Formula, Symmetry, Functional, Remark, Result, observed
ThCo₂PrLaSrO₈, Pma2, HSE06, 4f levels left out, calculated least direct gap 3.48 eV, -
Hf2O3Se, P21/c, HSE06, -, calculated least direct gap 2.69 eV, -
Ba2HoGaSe5, Cmc21, HSE06, 4f levels left out, calculated least direct gap 1.98 eV; calculated band gap with spin-orbit coupling 1.85 eV, -
GaBi₃O₆, Cmc2₁, HSE06, -, calculated least direct gap 3.87 eV, -
MnNiF₈, I-4, HSE06, -, calculated least direct gap 2.76 eV, -
AuTaO4, P2/c, HSE06, -, calculated least direct gap 2.71 eV, -
LuKCs₂H₆, Fm-3m, HSE06, -, calculated least direct gap 4.08 eV; calculated band gap with spin-orbit coupling 4.02 eV, -
Nb₄AlLaSr₃SiO₁₄, P2₁, HSE06, -, calculated least direct gap 2.50 eV, -
ErCs₃As₂, Ia-3, HSE06, 4f levels left out, calculated least direct gap 1.95 eV; calculated band gap with spin-orbit coupling 1.83 eV, -
Nb₄Hf₃N₈, P6₃/mmc, HSE06, -, calculated least direct gap 0.17 eV; calculated band gap with spin-orbit coupling 0.16 eV, -
C3AsN3F8, C2/c, HSE06+D3, -, calculated least direct gap 6.27 eV; calculated band gap with spin-orbit coupling 6.27 eV; density 2.51 g/cm³; energy above competing phases 139 meV/atom, -
YB₃C₃, Pm-3n, HSE06, -, calculated least direct gap 2.25 eV; calculated band gap with spin-orbit coupling 1.01 eV, -
bismuth thiophosphate, Ibca, HSE06, -, calculated least direct gap 2.29 eV; calculated band gap with spin-orbit coupling 1.87 eV, -
Mo₆MgLi₂Se₈, P1, HSE06, -, calculated least direct gap 2.12 eV; calculated band gap with spin-orbit coupling 2.00 eV, -
calcium indate, Fd-3m, r²SCAN, -, calculated least direct gap 2.65 eV, "CaIn2O4 (Pnma): band gap = 3.2 eV (powder, approximate, RuO2-loaded photocatalyst)"
La4Ir2O9, P321, HSE06, -, calculated least direct gap 3.22 eV; calculated band gap with spin-orbit coupling 3.15 eV; density 8.44 g/cm³; energy above competing phases 120 meV/atom, -